DFT results

DFT (PBEsol) gives the band of the N-C stretch of CH2 bonded to C and N (mixed with the N-C stretch of CH3 bonded to N; skeletal bend at Hf bonded to three N and Si; the higher in wavenumber of 2 such; 3 modes per cell) at the reacting site after the step Si-H* + Hf(NEtMe)4 → Si-Hf(NEtMe)3* + HNEtMe on H/Si(100)-(2×1) at 1 ML coverage (one H on each dimerized Si) (1.2 nm² cell) (remark: not checked against measurements; the product may have lower forms; rough, from few k-points) an in-plane infrared intensity I$_{x}$ + I$_{y}$ per cell of 68 km/mol.